Computed values

At the DFT-LDA level, Ag2SiTe3 (Cmc21) shows a calculated band gap Eg of 0.42 eV.
According to r²SCAN+rVV10, the (100) surface of HfCoSi (P4/nmm) (11.1 Å film) has a calculated band gap Eg of 0.00 eV.
According to HSE06 hybrid DFT, the (110) face of Ti2CO (I41/amd) (9.0 Å thick) has a calculated band gap Eg of 0.00 eV.
At the HSE06 hybrid DFT level, the (100) face of ordered PbSe0.4Te0.6 (I4/mmm) (6.7 Å thick) shows a calculated band gap Eg of 0.00 eV.
According to HISS, the (100) face of Si3Ge2Sn (I-4m2) (6.0 Å thick hydrogen-passivated film) has a calculated band gap Eg of 1.89 eV.
At the HSE06 hybrid DFT level, the (010) face of Al2O3 (C2/c) (5.7 Å thick) shows a calculated band gap Eg of 5.09 eV. Experimentally, bulk Al2O3 (phase not stated) has a band gap of 8.8 eV.
According to rev-vdW-DF2, Hf2MoPtSi2 (Pmc21) has a calculated band gap Eg of 0.00 eV.
At the HSE06 hybrid DFT level, a film, in (100) orientation, of LaIrSn3 (approximately 10 Å thick, indexed in the unit cell of the ordered structure) shows a calculated band gap Eg of 0.00 eV.